According to r²SCAN+rVV10, CuZn(110) on YVO4(110) (zircon structure) has an interfacial distance of 2.03 Å. According to r²SCAN+rVV10, CuPd (110) on a Ta2O5 (110) substrate has an interfacial distance of 2.00 Å. According to r²SCAN+rVV10, Ru(0001) on ZnF2(100) (rutile structure) has an interfacial distance of 1.99 Å. At the r²SCAN+rVV10 level, Bi (0001) on a SnO2 (100) substrate shows an interfacial distance of 2.31 Å. At the r²SCAN+rVV10 level, Au(111) on MgAl2O4(001) (spinel structure) shows an interfacial distance of 2.64 Å. According to r²SCAN+rVV10, In (101) on a Nb2O5 (111) substrate has an interfacial distance of 2.11 Å. At the r²SCAN+rVV10 level, Ru (0001) on an Y2SiO5 (−111) substrate shows an interfacial distance of 2.12 Å. At the r²SCAN+rVV10 level, Cu (001) on a SrMoO4 (112) substrate shows an interfacial distance of 1.38 Å. At the r²SCAN+rVV10 level, Ti (0001) on a TiSi (210) substrate shows an interfacial distance of 1.90 Å. At the r²SCAN+rVV10 level, Cu(111) on ZrO2(100) (polar orthorhombic hafnia structure) shows an interfacial distance of 1.68 Å. At the r²SCAN+rVV10 level, Cu (111) on an Y2O3 (110) substrate shows an interfacial distance of 2.12 Å. According to r²SCAN+rVV10, Fe (110) on a BaF2 (111) substrate has an interfacial distance of 2.27 Å.